the first transition state in the aqueous cleavage of the Si-Si bond of SiH3-SiH3 (a cluster model of silicon) by water (helped by ethylenediamine) (3 further explicit waters, etchant at 1 mol/L, associative path; at this point: Si-O forms and H transfer) was studied in B3LYP-D4/C-PCM, where its Si-Si distance (bond to the leaving group) equals 2.344 Å, its magnitude of the imaginary frequency equals 122 cm-1, its Si-O distance (forming bond) equals 2.259 Å and its angle between the forming bond and the bond to the leaving group equals 81 degrees.
SiMe3(NH2) adsorbed on hydroxylated α-Al2O3(0001), with 15.3 bridging OH per nm² (non-dissociative adsorption, θ = 0.73 nm⁻²) was studied in ωB97M-V//r2SCAN+rVV10 (remark: not checked against measurements), where its adsorption energy (negative if bound) equals -0.71 eV.
Within r2SCAN with a full core hole, an O atom (neighbours Ga at 1.79 Å (which has 4 O), Zn at 1.90 Å (4 O), Zn at 1.92 Å (4 O)) in amorphous InGaZnO4 of low density (4.75 g/cm³) (defect-free, quenched sample 4, 1 eV broadening, energy scale calibrated to ZnO's measured peak) (remark: not checked against measurements; a learned potential made the glass) is found to have a peak cross-section of the O K-edge absorption (1st of 3 peaks) of 0.90 Mb, a peak cross-section of the O K-edge absorption (2nd of 3 peaks) of 0.94 Mb and a peak cross-section of the O K-edge absorption (3rd of 3 peaks) of 0.69 Mb.
A surface Hf atom (bonded to 6 O, and to Cl of the adsorbate; 1.1 Å below the adsorbate-free surface's top heavy atom) beside reacted SiMe3Cl (split into C3H9Si (on O) and Cl (on Hf)) on bare (001) surface of monoclinic HfO2 (adsorbate coverage of 0.95 per nm²) was studied in HSE06 ΔSCF on r2SCAN+rVV10 geometries (remark: its lab check passed, but had no case like this; the surface is metastable, as it has a lower form; its calibration, in a metal, may not carry over; other products may be lower; less sure for a transition metal in a compound), where its core-level Hf 4f7/2 binding energy (from the vacuum level of the adsorbate-free surface, calibrated to one measured line) equals 21.99 eV.
Within rev-vdW-DF2, CCHCHC(CH)CHC* dissociation to CCHCHC(C)CHC* + H* at the (111) surface of rhodium (remark: this method missed its lab check) is found to have an activation barrier from the adsorbed reactant of 0.42 eV.
a free-standing (100) film of 6 cation layers cut from brookite (Pbca) TiO2 (indexed on a 9.2 × 5.4 × 5.1 Å cell, with 1 × (3 O replaced by 2 N) on each face per 28 Å² cell) was studied in one-shot HSE06 on r2SCAN+rVV10 orbitals and geometries (remark: not checked against measurements), where its surface energy (mean of both faces, relative to the crystal and free NH3 and H2O at 0 K) equals 3.53 J/m2, its energy change from the bare film (per 3 O replaced by 2 N, taking up NH3 and giving off H2O, negative if favorable) equals 4.450 eV and its change in ionisation energy from the bare film (from the bulk band edge, mean of both faces) equals -1.31 eV.
Within PBEsol + Boltzmann transport with a constant relaxation time, Pd5SnP (palladium tin phosphide) (P4/mmm) (r2SCAN-relaxed structure) (remark: the same calculation in r2SCAN missed its lab check on Hall coefficients for a constant mean free path; the mean Hall coefficient's sign depends on the scattering that is assumed) is found to have an ordinary weak-field Hall coefficient at 295 K (negative if electron-like) (field along a) of 1.98 ×10⁻¹⁰ m³/C, an ordinary weak-field Hall coefficient at 295 K (negative if electron-like) (field along c) of -1.29 ×10⁻¹⁰ m³/C and an ordinary weak-field Hall coefficient at 295 K (negative if electron-like) (averaged over directions) of 0.890 ×10⁻¹⁰ m³/C.
the InF⁺ + NH2 + 2e⁻ channel in electron ionization of gas-phase InF(NH2) was studied in ωB97M-V//ωB97X-D3(BJ) (remark: not checked against measurements), where its thermochemical threshold energy at 0 K equals 10.82 eV.
Within RPBE-D3//r2SCAN+rVV10, WF6 adsorption on fluorinated β-Ga2O3(010) (2.9 F_t and 8.7 F_br per nm²) (non-dissociative adsorption, θ = 0.73 nm⁻²) (remark: not checked against measurements; the surface is metastable, as it has a lower form) is found to have an adsorption energy (negative if bound) of -0.09 eV.
Within LAK with a full core hole on r2SCAN geometries, an O atom (neighbours Zn at 1.89 Å (which has 4 O), Zn at 1.96 Å (4 O), In at 2.05 Å (4 O), In at 2.62 Å (6 O); 1.84 Å from the defect) at an O vacancy (charge +2; the missing O was bonded to 2 In, 1 Ga and 1 Zn; nearest metals Zn at 2.0 Å, In at 2.2 Å, Ga at 2.3 Å, In at 2.6 Å and Zn at 3.1 Å) in amorphous 4:2:3 indium-gallium-zinc oxide (broadening of 1 eV, energy axis shifted so the ZnO peak matches experiment) (remark: not checked against measurements; a learned potential made the glass) is found to have a peak cross-section of the O K-edge absorption (1st of 3 peaks) of 0.95 Mb, a peak cross-section of the O K-edge absorption (2nd of 3 peaks) of 0.90 Mb and a peak cross-section of the O K-edge absorption (3rd of 3 peaks) of 0.55 Mb.
an adlayer of TiCp on Si-terminated C49-TiSi2(021) (axes a < c < b) (cell cross-section 1.9 nm^2) was studied in RPBE//rev-vdW-DF2 (remark: not checked against measurements), where its mean formation energy per adsorbate (0.5 per nm², against Ti(s), CH4(g) and H2(g)) equals 4.14 eV, its mean formation energy per adsorbate (1.1 per nm², against Ti(s), CH4(g) and H2(g)) equals 4.17 eV, its mean formation energy per adsorbate (1.6 per nm², against Ti(s), CH4(g) and H2(g)) equals 4.19 eV, its mean formation energy per adsorbate (2.1 per nm², against Ti(s), CH4(g) and H2(g)) equals 4.40 eV, its mean formation energy per adsorbate (2.6 per nm², against Ti(s), CH4(g) and H2(g)) equals 4.69 eV and its mean formation energy per adsorbate (3.2 per nm², against Ti(s), CH4(g) and H2(g)) equals 4.93 eV.
Within r2SCAN+rVV10, 12.5 cat.% Ta-doped tetragonal ZrO2 (P42/nmc) with compensating vacancies on 3.12% of cation sites (zero external stress, random alloy modelled by one Zr27Ta4O64 SQS) is found to have an effective coordination number of Ta of 5.6, a mean bond length of Ta of 1.987 Å, an effective coordination number of Zr of 6.7, a mean bond length of Zr of 2.149 Å, an effective coordination number of O of 3.1 and a mean bond length of O of 2.123 Å.
Within scalar-relativistic r2SCAN, an isolated pair of neutral B and K atoms (lowest electronic state found, spin-unrestricted) is found to have an expectation value of S² (1.3 Å apart) of 2.03, an expectation value of S² (1.4 Å apart) of 2.03, an expectation value of S² (1.5 Å apart) of 2.04, an expectation value of S² (1.6 Å apart) of 2.04, an expectation value of S² (1.8 Å apart) of 2.03 and an expectation value of S² (2 Å apart) of 2.02.
Within ωB97M(2) with measured sublimation enthalpies and rev-vdW-DF2's formation energy of the solid, the reaction 2 Ru(chd)(CO)3(g) + 3 SiH2I2(g) → Ru2Si3(s) + 2 chd(g) + 6 CO(g) + 3 H2(g) + 3 I2(g) (chd: 1,3-cyclohexadiene) (remark: the same calculation in ωB97M-V missed its lab check) is found to have a reaction enthalpy at 298 K of 5.44 eV.
Within rev-vdW-DF2//r2SCAN+rVV10, the etch step *ReF3 + *F → ReF4(g) (the Re is an adatom, and takes F from the terrace) on Re(0001) with 3.8×10¹⁴ cm⁻² F adsorbed on the terrace (1.05 nm^2 surface supercell) (remark: not checked against measurements; a structure isn't fully relaxed; the open-shell product is less sure; the path was followed in a higher electronic state) is found to have an overall barrier (largest rise from any state to a later one, desorption included) of 4.05 eV.
Within r2SCAN, a Zn atom (bonded to 4 O; 3.40 Å from the defect) at an O vacancy (charge +2; the missing O was bonded to 1 Ga and 2 Zn; nearest metals Zn at 2.4 Å, Ga at 2.5 Å, Zn at 2.7 Å, Zn at 3.0 Å and Zn at 3.4 Å) in amorphous 5:1:3 indium-gallium-zinc oxide (remark: such values missed their lab check; a learned potential made the glass; includes a lasting rearrangement of the glass) is found to have a quadrupole coupling C_Q of ⁶⁷Zn of -16.5 MHz and a field-gradient asymmetry η of 0.88.
atomic Cl adlayer on Al/Rh-terminated RhAl(110) (cell cross-section 1.01 nm^2) was studied in rev-vdW-DF2, where its work function (5.9 per nm²) equals 5.65 eV, its mean Bader charge per adsorbate (5.9 per nm²) equals -0.66 e, its work function (6.9 per nm²) equals 5.66 eV, its mean Bader charge per adsorbate (6.9 per nm²) equals -0.66 e, its work function (7.9 per nm²) equals 5.77 eV and its mean Bader charge per adsorbate (7.9 per nm²) equals -0.66 e.
Within r2SCAN (VASP), one In atom replacing one Si atom at the (3,1)-type single Shockley SF on (0001) in SiC (P63mc) (4H, Zhdanov sequence towards the Si face, q = -1) is found to have a Bader charge of In (on the site nearest the fault plane) of 1.2 e, a shortest In-C distance (on the site nearest the fault plane) of 2.119 Å, a displacement of In off its site (on the site nearest the fault plane) of 0.01 Å, a Bader charge of In (far from the fault) of 1.2 e, a shortest In-C distance (far from the fault) of 2.121 Å and a displacement of In off its site (far from the fault) of 0.01 Å.
Within rev-vdW-DF2 + harmonic transition-state theory, inward diffusion of H at the Ru(0001) surface (the most weakly bound atom of an adsorbed layer of 10.5 H atoms/nm² (6 per cell), with the others left on the surface, from its most stable site on the surface to that up to 2.15 Å deep, no tunneling) (remark: not checked against measurements; metastable, as a structure with another adatom moved lies lower; rough, as the saddle is mainly a motion of other atoms; the saddle leads to a state with another adatom moved) is found to have a log10 of the rate constant in s⁻¹ (200 °C) of 3.3, a log10 of the rate constant in s⁻¹ (300 °C) of 5.0 and a log10 of the rate constant in s⁻¹ (400 °C) of 6.2.
Within ωB97M-V/SMD//B3LYP-D4, the aqueous cleavage of the Si-O bond of Si(CH3)-O at a corner of the cage Si4O6, whose other corners bear H (a cluster model of a low-k organosilicate) by HF with H3O⁺ (3 extra explicit H2O, [preassociated etchant] = 1 M, associative mechanism) (remark: this method missed its lab check) is found to have an electronic energy of the reactant complex relative to the separated reactants of -30.1 kJ/mol, an electronic energy of the first transition state relative to the separated reactants (Si-F forms and 2 H transfers) of 6.0 kJ/mol, an electronic energy of the intermediate relative to the separated reactants (adduct) of -4.5 kJ/mol, an electronic energy of the second transition state relative to the separated reactants (Si-O breaks and 2 H transfers) of 9.8 kJ/mol and an electronic energy of the product complex relative to the separated reactants of -113.7 kJ/mol.
Within HISS, an O vacancy decorated with 2 H atoms close to the a-Al2O3/bixbyite-In2O3(001) interface (distance to interface 1: 4.7 Å, bixbyite In2O3 side) (remark: one site in one model; a metastable level in HSE06; the passivant doesn't stay bonded at the defect; the same calculation in HSE06 missed its lab check) is found to have a transition level above valence band of bixbyite In2O3 (+4/+3) of 3.08 eV and a transition level above valence band of bixbyite In2O3 (+3/+2) of 2.11 eV.
Within r2SCAN ΔSCF on HSE06 geometries, a C atom (bonded to 1 C at 1.67 Å and 4 Si at 1.78 to 1.89 Å; 1.7 Å from the defect's centre; 1.7 Å into the 4H-SiC from the interface at the Si face (0001) of 4H-SiC) at a C dangling bond (backed by three Si, a C adatom over a second-layer C) (charge +1; at the interface at the Si face (0001) of 4H-SiC) in a stack of nitrided SiO2 film on the polar 4H-SiC surfaces (remark: atoms' shifts narrowly missed their lab check; one small model of the interface) is found to have a core-level C 1s binding-energy shift (relative to the same atom without the defect) of 2.26 eV.
w-GaN:B with B at 4.17% of cation sites (zero external stress, random alloy modelled by one Ga46B2N48 SQS) was studied in PBEsol (remark: not checked against measurements), where its electromechanical coupling kt² equals 1.3 %.
Within ωB97M-V without VV10//ωB97X-D3(BJ), gaseous Y(SMe)3 (name: tris(methanethiolato)yttrium) is found to have a dipole moment of 0.03 D.
Within PBEsol on r2SCAN geometries, one Ru interstitial in phosphorus-doped silica glass with one P per eight Si (-1 charge state, Fermi level at the middle of the gap, averaged over supercells using the most stable site in each) (remark: not checked against measurements; the glass is a bond-switching model) is found to have a solution energy (against bulk Ru) of 5.75 eV and a solution energy (against a free Ru atom) of -2.01 eV.
Within PBEsol, RhHg2 (P4/mmm) (r2SCAN structure) is found to have a ballistic conductance per area (across the (001) plane) of 0.497 ×10¹⁵ S/m², a ballistic conductance per area (across the (100) plane) of 0.455 ×10¹⁵ S/m², a ballistic conductance per area (across the (110) plane) of 0.579 ×10¹⁵ S/m², a ballistic conductance per area (across the (101) plane) of 0.458 ×10¹⁵ S/m² and a ballistic conductance per area (across the (111) plane) of 0.441 ×10¹⁵ S/m².
Within PBEsol + Boltzmann transport with a constant mean free path, Ta5Ge3B (P63/mcm) (r2SCAN-relaxed structure) (remark: the same calculation in r2SCAN missed its lab check; a component's sign depends on the scattering that is assumed) is found to have an ordinary weak-field Hall coefficient at 295 K (negative if electron-like) (field along a) of -2.01 ×10⁻¹⁰ m³/C, an ordinary weak-field Hall coefficient at 295 K (negative if electron-like) (field along c) of 0.937 ×10⁻¹⁰ m³/C and an ordinary weak-field Hall coefficient at 295 K (negative if electron-like) (averaged over directions) of -1.03 ×10⁻¹⁰ m³/C.
A Zn atom (neighbours O at 1.89, 1.96 and 2.16 Å; H at 1.69 Å; nearest metal Ga at 2.64 Å; 1.69 Å from the defect) at an O vacancy holding one H (charge 0; as H on metal; the missing O was bonded to 2 In, 1 Ga and 1 Zn; nearest metals Zn at 2.1 Å, In at 2.2 Å, In at 2.2 Å, Ga at 2.2 Å and Zn at 3.4 Å) in amorphous 2:1:3 indium-gallium-zinc oxide was studied in HSE06 on r2SCAN geometries (remark: a learned potential made the glass; this form is never the stable one in HSE06), where its net s spin on the atom (in its PAW sphere) equals 0.010 electrons, its net p spin on the atom (in its PAW sphere) equals 0.015 electrons and its net d spin on the atom (in its PAW sphere) equals 0.005 electrons.
the reaction Ti(NH2)F4* → TiF4* + NH2* on N/Ti-terminated TiN(100) was studied in harmonic transition-state theory on rev-vdW-DF2 (remark: this method missed its lab check on barriers), where its log10 of the forward rate constant in s⁻¹ (200 °C) equals -0.2, its log10 of the forward rate constant in s⁻¹ (300 °C) equals 2.1, its log10 of the forward rate constant in s⁻¹ (400 °C) equals 3.7 and its log10 of the backward rate constant in s⁻¹ (300 °C, per site at unit coverages) equals 5.8.
Within RPBE ΔSCF on r2SCAN+rVV10 geometries, a Co atom (bonded to 5 C and Co) of intact adsorbed dicobalt hexacarbonyl tert-butylacetylene on clean RuAl(110) (adsorbate coverage of 1.00 per nm²) (remark: its lab check passed, but had no case like this; its calibration, in a metal, may not carry over; at best metastable, as a reacted form is lower; less sure for a transition metal in a compound) is found to have a core-level Co 2p3/2 binding energy (from the Fermi level, calibrated to one measured line) of 780.03 eV.
gaseous Pt(PF3)2 (name: bis(trifluorophosphine)platinum) was studied in B2GP-PLYP-D3(BJ)//ωB97X-D3(BJ) (remark: not checked against measurements), where its vertical ionization energy equals 9.45 eV, its adiabatic ionization energy equals 8.75 eV, its vertical electron affinity equals 0.71 eV, its adiabatic electron affinity equals 1.08 eV and its anion vertical detachment energy equals 1.45 eV.
SiH4 adsorbed on H-terminated Ge(100)-(2×1) with one H per dimer atom (non-dissociative adsorption, θ = 0.78 nm⁻²) was studied in RPA+rSE@PBEsol//r2SCAN+rVV10 (remark: not checked against measurements), where its adsorption energy (negative if bound) equals -0.23 eV.